DFT results

the gas-phase dissociative ionization e⁻ + Ir(C2H4)2 → Ir(C2H4)⁺ + C2H4 + 2 e⁻; ωB97M-V//ωB97X-D3(BJ) (remark: not checked against measurements); thermochemical threshold energy at 0 K: 9.68 eV
amorphous oxide with a metal composition of In:Ga:Zn = 1:1:2, O atom (bonded to 4 Zn; 3.48 Å from the defect) at an O vacancy (charge +2; the missing O was bonded to 1 Ga and 2 Zn; nearest metals Zn at 1.9 Å, Zn at 2.1 Å, Ga at 2.6 Å, Ga at 3.1 Å and Zn at 3.2 Å); DFT (r2SCAN) (remark: not checked against measurements; a learned potential made the glass; without the cell's charged background, about 0.2 eV higher per unit of positive charge; with the core hole its sign may differ); initial-state O 1s binding-energy shift (relative to its element's mean in the defect-free film): 0.51 eV; initial-state O 1s binding-energy shift (relative to the same atom without the defect): 0.36 eV